Computed values

| Crystal | Space group | System | expt. | Method | Calculated electronic band gap [eV] |
|---|---|---|---|---|---|
| Mg12Sb3AsN4 | No. 123 | - | - | HSE06 | 1.59 |
| Sn2ZnO5 | No. 63 | start: r²SCAN | - | GW (G₀W₀@r2SCAN) | 3.33 |
| Y2Ba3O5F2 | No. 139 | - | - | HSE06 | 5.22 |
| CuBiS2 | No. 156 | - | CuBiS2 (Pnma): band gap = 1.65 eV | r²SCAN | 0.62 |
| ordered Ge0.75Si0.25O2 | No. 14 | - | - | DD-r2SCANH with spin-orbit coupling | 5.85 |
| InCaRb2OF5 | No. 107 | - | - | HSE06 | 4.66 |
| ThMg8Si7F48 | No. 148 | - | - | HSE06 | 9.81 |
| Ba3Ge4Te | I4/mcm | - | - | r2SCAN+rVV10 | 0.72 |
| Ba3Ge2N2 | No. 11 | - | - | r2SCAN+rVV10 | 0.00 |
| HgZnSn2P4 | I-42m | - | - | HSE06 | 0.78 |
| SrHfGe2O7 | C2 | - | - | DD-r2SCANH with spin-orbit coupling | 7.28 |
| ReBiO5 | No. 2 | - | - | HSE06 | 3.28 |
| CuBa10B5N12 | No. 123 | - | - | r²SCAN | 1.03 |
| Nb7ScNa26O32 | No. 1 | - | - | HSE06 | 4.47 |
| ThCdCsPSe2 | No. 63 | - | - | DD-r2SCANH with spin-orbit coupling | 2.59 |
| ZnSc3InGa4TiO15 | C2 | - | - | r²SCAN | 3.06 |